r2SCAN gives Pd2AuAl2 (space group P4/mbm) a ΔEf of -0.7 eV atom⁻¹.
r2SCAN predicts that MnCoC (space group P2_1/c) has a ΔEf of 0.1 eV atom⁻¹.
r2SCAN gives Nb7Ga3 (space group C2/m) a ΔEf of -0.3 eV atom⁻¹.
r2SCAN predicts that Ti6Co2N (space group P2_1/c) has a ΔEf of -0.6 eV atom⁻¹.
r2SCAN predicts that ordered Ta0.5Nb0.5Sn2 (space group I4/mcm) has a ΔEf of 0.0 eV atom⁻¹.
r²SCAN+rVV10 predicts that ordered YTe0.25Se0.75 (space group Pm-3m) has a ΔEf of -1.9 eV atom⁻¹.
r2SCAN gives Zn3In5 (space group P-1) a ΔEf of 0.1 eV atom⁻¹.
r²SCAN+rVV10 gives Cs2PbNb6Cl18 (space group R-3) a ΔEf of -1.8 eV atom⁻¹.
r²SCAN+rVV10 gives C6H7O2P (space group Pna21) a ΔEf of -0.4 eV atom⁻¹.
r2SCAN gives Sr2AgAu4Al3 (space group P-4m2) a ΔEf of -0.6 eV atom⁻¹.
r²SCAN+rVV10 predicts that LaZrSb (space group P4/nmm) has a ΔEf of -1.0 eV atom⁻¹.
r2SCAN predicts that ScHfPdPt (space group F-43m) has a ΔEf of -1.0 eV atom⁻¹.
r²SCAN+rVV10 predicts that Ba2PdUS5 (space group Cmc2_1) has a ΔEf of -1.8 eV atom⁻¹.
r2SCAN gives Sc4Hf4Zr (space group C2/m) a ΔEf of 0.0 eV atom⁻¹.
r2SCAN predicts that Y2CoRhAl (space group Imm2) has a ΔEf of -0.6 eV atom⁻¹.
r2SCAN gives Pb4Sn3WO13 (space group R3m) a ΔEf of -1.8 eV atom⁻¹.